Simulation summary

rev-vdW-DF2 on r2SCAN+rVV10 geometries gives one H2 molecule in amorphous Y2Si2O7 (at one cell's lowest site, centred 2.5 Å from the nearest atom of the undisturbed glass, closest contact H to O 2.17 Å) (remark: not checked against measurements; a learned potential made the glass) a solution energy E_sol (gas-phase reference, negative = bound) of -0.15 eV.